First-principles data

crystal	system	method	remark	C_Q(⁷¹Ga) [MHz]	electric-field-gradient (EFG) asymmetry η
amorphous InGaZnO4 of low density (5.24 g/cm³)	Ga atom (with a share of the trapped electrons; neighbours O at 1.93, 2.02 and 2.05 Å; nearest metal Zn at 2.47 Å; 1.67 Å from the defect) at an O vacancy holding one H (charge -1; as H on metal; the missing O was bonded to 2 Ga and 1 Zn; nearest metals Zn at 1.5 Å, Ga at 1.7 Å, Ga at 2.1 Å, In at 3.3 Å and In at 3.8 Å)	DFT (r2SCAN)	such values missed their lab check; a learned potential made the glass; metals trap two of the electrons, and in HSE06 such forms are almost never as stable as charge +1	-33.6	0.25